HSEsol predicts that a (11$\bar{2}$0)-oriented C40 TaSi$_2$ surface in P6$_4$22, hexagonal (film 10.3 angstroms in thickness) has a work function of 4.29 eV. When TaSi2 (P6222) is measured, the work function is 4.71 eV (298 K). mBEEF gives a neutral V$_{\mathrm{Ga}}$ center in Ga$_2$CuMg$_6$ in P$\bar{6}$2m, hexagonal (27-atom supercell, referenced to the pure elements) (remark: doubtful: it includes the strain energy of another functional's geometry) a formation energy of 0.94 eV. LDA gives BiSn$_6$Ni in C2/m, monoclinic a computed band gap of 0.00 eV. PET-OMAD-S (machine-learned potential) gives InZn$_2$Ba$_4$ in R$\bar{3}$m, rhombohedral a volume of 38.2 Å³/atom. PBEsol predicts that a neutral V$_{\mathrm{Cl}}$ center in ScK$_3$Cl$_6$ in R$\bar{3}$, rhombohedral (30-atom supercell, referenced to the pure elements) has a formation energy of 3.97 eV. PET-OMat-S (machine-learned potential) gives Ni$_{13}$Ti$_3$ in P$\bar{6}$m2, hexagonal a bulk modulus of 195 GPa. SevenNet-0 (machine-learned potential) predicts that Ag$_2$Ge$_4$As$_5$P in P1, triclinic has a volume of 24.0 Å³/atom. LDA predicts that a (010)-oriented KAsF$_6$ surface in C2/m, monoclinic (film 15.4 angstroms in thickness) has an electron affinity of 4.35 eV. HSE12 gives CuLaS$_2$ in P3m1, trigonal a computed smallest direct gap of 3.224 eV. PBEsol+DMFT predicts that a Fe$_{\mathrm{Se}}$ center (site 1 of 2) in β-SeO$_2$ in Pmc2$_1$, orthorhombic (12.5% Fe-doped) has a largest lasting moment of a d shell in the paramagnet of 3.974 μB and a largest instantaneous moment of a d shell of 4.082 μB. r2SCAN predicts that the (10-10) surface of RuCoNi2 in R-3m (5.9 Å film) has a magnetic moment of 0.97 μB/atom. PET-OMAD-S (machine-learned potential) predicts that a Ge$_{\mathrm{Si}}$ center (5-fold site) in NiSrSi$_3$ in I4mm, tetragonal (on 1 of 27 sublattice sites) has a substitution energy of 0.00 eV.